First-principles data

Crystal, Symmetry, Case, measured, Theory, Remark, Surface energy per unit area [J/m²]
Ge5SSe2Te2 (11-20) surface, "R3m, #160", 8.0 Å slab, -, LAK, doubtful: it includes the strain energy of another functional's geometry, 0.0
ZrO2 (100) surface, "Pca2_1, #29", 10.6 Å slab, "ZrO2 (monoclinic, P21/c): mean surface energy = 2.9 J/m² (surface enthalpy, hydrated surface, averaged over facets, calorimetry on nanoparticles)", DFT (PBE), -, 1.1
CrSnO4, Cmmm, "(100) surface, 13.0 Å film", -, PET-OMat-S (machine-learned potential), -, 1.0
beta-Zn2V2O7, C2/m, "(110) surface, 10.1 Å film", -, DFT (PBEsol), -, 0.5
MoC, F-43m, "(110) surface, 8.2 Å film", -, DFT (PBEsol), -, 2.1
In2ScYN4 (010) surface, "Cm, #8", 8.3 Å slab, -, DFT (PBEsol), -, 2.1
Zn2MgTe3 (11-20) surface, "P3m1, #156", 4.4 Å slab, -, vdW-DF-cx, doubtful: it includes the strain energy of another functional's geometry, 0.4
K2NiF4-type SnBa2O4 (001) surface, -, 19.9 Å slab, -, r²SCAN+D3(BJ), doubtful: it includes the strain energy of another functional's geometry, 0.7
Ta2O5 (010) surface, "Cmmm, #65", 6.4 Å slab, -, r2SCAN meta-GGA, doubtful: it includes the strain energy of another functional's geometry, 0.8
ThCr2Si2-type Co2SrP2 (101) surface, "I4/mmm, #139", 10.6 Å slab, -, DFT (PBE), doubtful: it includes the strain energy of another functional's geometry, 1.1
hcp Ru, P63/mmc, "(0001) surface, 6.4 Å film", -, DFT (PBEsol), doubtful: it includes the strain energy of another functional's geometry, 3.0
Ge2Si5C (100) surface, "I-4, #82", 10.5 Å slab, -, SCAN, doubtful: it includes the strain energy of another functional's geometry, 1.6
MgAl4, C2/m, "(001) surface, 6.2 Å film", -, DFT (PBEsol), -, 1.2
HfP, Fm-3m, "(001) surface, 13.1 Å film", -, DFT (PBEsol), doubtful: it includes the strain energy of another functional's geometry, 1.0
2H-ZnS (10-10) surface, -, 13.1 Å slab, -, DFT-LDA, -, 0.6
BaPbSn2S4, C2/m, "(010) surface, 4.2 Å film", -, PET-OMat-S (machine-learned potential), -, 0.2